* HF<sub>2</sub>⁻-induced splitting of the Zr–N bond in the oxidized zirconium nitride surface model Zr(OH)<sub>3</sub>-NHZr(OH)<sub>3</sub> under aqueous conditions, with 3 extra explicit water molecules and 1 M etchant, route where the new group first attaches to the metal: ωB97M-V/SMD//B3LYP-D4 (remark: this method missed its lab check; includes the metal's uptake of water; the metal may hold too few waters; forms with a further bridge, which can be much lower, were left out) electronic energy of the reactant complex relative to the isolated reactants -214.7 kJ mol⁻¹, electronic energy of the Zr–F bond-forming first transition state with respect to the separated reactants -200.4 kJ mol⁻¹, first-intermediate electronic energy (after the metal binds a new group other than water, before bond cleavage) referenced to the reactants at infinite separation -271.1 kJ mol⁻¹, electronic energy change from the separated reactants to the second transition state, in which a new Zr–F bond is formed -238.7 kJ mol⁻¹, electronic energy of IM2 (uncleaved, with a new non-water group attached to the metal) relative to the sum of the isolated reactant energies -295.5 kJ mol⁻¹, electronic energy of the third transition state (Zr–N bond breaking) with respect to the separated reactants -229.3 kJ mol⁻¹
* reaction Ru(C2H5)Cp(CO)2* → RuCp(CO)2* + C2H5* on Ru(0001) precovered with 5.0 C2H5 per nm², 1.59 nm² surface supercell: r²SCAN+rVV10//rev-vdW-DF2 (remark: the same calculation in rev-vdW-DF2 missed its lab check on clean surfaces' barriers; the layer rearranges into a higher form than its reference, and a lower one may exist; the search may have missed a lower arrangement of the layer) energy barrier for the surface reaction from the adsorbed initial state 0.74 eV
* Al/W(110) (single adatom, 3% biaxial compression): transition-state theory on RPBE with r²SCAN+rVV10's prefactor (remark: not checked against measurements) single-path hopping rate in the most favorable direction at 25 °C 23000 s⁻¹, single-path hopping rate in the most favorable direction at 100 °C 1.1e+06 s⁻¹, single-path hopping rate in the most favorable direction at 250 °C 9.4e+07 s⁻¹, single-path hopping rate in the most favorable direction at 400 °C 1.1e+09 s⁻¹
* MoS<sub>2</sub>, S PKA, 2H polytype, 3 Mo bonds, 150-atom cell, 0 K, lattice relaxed with r2SCAN+rVV10, recoil direction [-0.11 -0.89 1 -0.55], 104° from a bond, straight path passing 1.1 Å from the S atom 4.7 Å ahead, single trajectory, initial kinetic energy 14.3 eV: r²SCAN molecular dynamics distance between the recoiling atom and its original site 3.65 fs into the recoil 0.34 angstrom, distance between the recoiling atom and its original site 6.15 fs into the recoil 0.56 angstrom, distance between the recoiling atom and its original site 8.73 fs into the recoil 0.78 angstrom, distance between the recoiling atom and its original site 12.81 fs into the recoil 1.12 angstrom, distance between the recoiling atom and its original site 18.71 fs into the recoil 1.56 angstrom, distance between the recoiling atom and its original site 26.84 fs into the recoil 2.12 angstrom
* otherwise hydrogen-terminated Si(110) surface, band of the antisymmetric deformation of SiH3 bonded to Si (mixed with the antisymmetric deformation of SiH3 bonded to Ge; 2 modes per cell) at the reacting site after the step Si2H6(g) → SiH3* + SiH3* (at two bonded surface atoms (bare Si and bare Ge)), 1.3 nm² supercell: PBEsol (remark: the product may have lower forms) mean harmonic wavenumber weighted by IR intensity 873 1/cm
* aqueous cleavage of the Si-Si bond of SiH<sub>3</sub>-SiH<sub>3</sub> (a cluster model of silicon) by F⁻, 1 additional explicit water molecule(s), etchant 1 mol/L, associative pathway: LC-ωPBE-D3(BJ)/SMD//B3LYP-D4 (remark: this method missed its lab check; no saddle was found, so a constrained structure stands in for it; with so few waters the separated reactants lie too high, so the etchant seems too reactive) Gibbs free energy of TS3 (Si-O bond formation) relative to the separated reactants at 25 °C 72.3 kJ mol⁻¹
* clean (10-10)-oriented GaN surface, C atom (in C3H7O; bonded to H, O and 2 C) of reacted iPrOH (split into C3H7O (on Ga) and H (on N)), coverage = 1.01/nm2: r²SCAN ΔSCF on r²SCAN+rVV10 geometries (remark: its lab check passed, but had no case like this; other products may be lower) binding energy E<sub>b</sub> of the carbon 1s level with respect to the vacuum level of the surface without adsorbates (calibrated to one measured line) 290.55 eV
* Ni_4 on ML 1T-PtSe<sub>2</sub>, without surface reaction: r²SCAN+rVV10 (remark: this method missed its lab check; rests on an intact structure that is metastable against reacting with the surface) heaped or upright minus flat-lying energy difference -0.44 eV
* w-AlN with 25% of the cation sites occupied by Mg and 25% by Hf (dopants in fully substituted c-axis columns), no external stress, supercell composition Al<sub>24</sub>Mg<sub>12</sub>Hf<sub>12</sub>N<sub>48</sub>: LDA static relative permittivity ε<sub>r</sub> normal to c at constant strain 9.41, static dielectric tensor component ε<sub>33</sub> at fixed strain 17.18
* 4H-SiC, complex of antisite silicon on the carbon sublattice and a fluorine interstitial, quasi-cubic C site, spin moment 0 μB in charge state +3 and 1 μB in charge state +2: r²SCAN + one-dimensional multiphonon theory with HSE06 coupling (remark: one charge is never the lowest (negative U); the carrier changes its orbital on the way; from an extrapolated curve; other routes probably dominate; such values missed their lab check badly, and real capture can be far faster) σ<sub>n</sub> (direct multiphonon, 300 K, q = +3) 2.1e-14 cm²
* MoBr<sub>4</sub> on the N(CH<sub>3</sub>)<sub>2</sub>-modified Mo<sub>3</sub>Si(110) slab (silicon termination, initial N(CH<sub>3</sub>)<sub>2</sub> surface density 3.7 per nm²), 1.35 nm² surface supercell: rev-vdW-DF2 (remark: this method missed its lab check on clean surfaces; the layer rearranges into a higher form than its reference, and a lower one may exist; the search may have missed a lower arrangement of the layer) adsorption energy (negative values indicate binding) -2.25 eV
* NbAl<sub>3</sub> in I4/mmm, D0₂₂ lattice strained normal to the (110) plane, in-plane lattice parameters held fixed: PBEsol (remark: not checked against measurements) ideal strength under uniaxial strain (first maximum of the true stress) 27.2 GPa, engineering tensile strain at peak stress 21 %
* (101) α-cristobalite SiO<sub>2</sub> bearing 4.9 CH<sub>3</sub> groups bonded to Si per nm², etch step (*O)3Si(CH3) + HF(g) + NH3(g) → (*O)3SiF + CH4(g) + NH3(g) (HF replacing CH3, with NH3 as the proton's relay), 1.63 nm² supercell: RPBE//r²SCAN+rVV10 (remark: not checked against measurements) co-adsorption energy of the two reactant molecules (negative if bound) -0.27 eV, reaction energy from separated reactants to separated products -1.65 eV, reaction energy ΔE<sub>r</sub> (free reactants to adsorbed products, desorption excluded) -1.36 eV, ΔE<sub>des</sub> for removal of both gas-phase products -0.28 eV
* bare Si0.5Ge0.5(100), with buckled dimers (p(2×2)), surface Ge atom (bonded to 3 Si, and to Si of the adsorbate; 0.4 Å below the adsorbate-free surface's top heavy atom) beside reacted SiH2Cl2 (split into ClH2Si (on Ge) and Cl (on Si)), coverage 0.82 per nm²: HSE06 ΔSCF on r²SCAN+rVV10 geometries (remark: its lab check passed, but had no case like this; one random arrangement of the alloy; a 3p hole stands in for the 3d one; other products may be lower) binding energy E<sub>b</sub> of the germanium 3d5/2 level with respect to the vacuum level of the surface without adsorbates (calibrated to one measured line) 34.11 eV, ΔBE(Ge 3d5/2) vs. the substrate peak 0.17 eV
* polar orthorhombic (Pca21) ZrO<sub>2</sub> with S on 6.25% of the anion sites, free of stress, Zr<sub>32</sub>O<sub>60</sub>S<sub>4</sub> per cell, easiest unconstrained route found for 180° polarization switching in 32 formula units: PBEsol (remark: not checked against measurements) ferroelectric switching barrier 22.4 meV per formula unit
* WC in P-6m2, free-standing (0001) slab, 1.28 nm thick,, 9 atomic layers, W-terminated on both sides, ordered N adlayer of 6.8 atoms/nm² on the top surface: r2SCAN N height above the topmost atom of the film 1.11 angstrom, shortest N–W adsorbate–substrate distance 1.95 angstrom